Calculated properties

[DFT (r2SCAN)] Mn at the Σ5 (001) twist GB in fcc Cu, segregation site: most compressed Cu, boundary area per solute atom = 0.64 nm² (remark: this method missed its lab check): solute segregation energy, referenced to a substitutional site in bulk Cu (negative values favour segregation) = 0.05 eV